Calculated properties

With r²SCAN+rVV10, we obtain for YZr2O5Cl (P21/c, No. 14) a volume of 13.5 Å³ per atom.
With r²SCAN, we obtain for Ba3FeMo2O12 (C2/c) a volume of 16.4 Å³ per atom.
With r²SCAN+U, we obtain for Sr2LaCuNi2Te2O12 (P21, No. 4) a volume of 12.7 Å³ per atom.
With r²SCAN, we obtain for Cm3O (P-3m1) a volume of 27.4 Å³ per atom.
Calculations on YGeCl (P4/nmm, No. 129) with r²SCAN+rVV10 yield a volume of 21.1 Å³ per atom.
Calculations on KY2Ge2Te2 (R-3m, No. 166) with r²SCAN+rVV10 yield a volume of 28.6 Å³ per atom.
With r²SCAN, we obtain for Ag2Hg2SiS5 (C2, No. 5) a volume of 23.2 Å³ per atom.
Calculations on Li7Sr8Mg3Ga8Al14N31 (P1, No. 1) with r²SCAN yield a volume of 12.1 Å³ per atom.
With r²SCAN+rVV10, we obtain for TlZr2Se4 (Cmcm, No. 63) a volume of 24.8 Å³ per atom.
With r²SCAN, we obtain for CuNiW4O11Te2 (I-4m2, No. 119) a volume of 15.8 Å³ per atom.
Calculations on Sr2AlCrO5 (Ima2, No. 46) with r²SCAN yield a volume of 12.8 Å³ per atom.
Calculations on Al3V3O8 (R-3m, No. 166) with r²SCAN yield a volume of 9.7 Å³ per atom.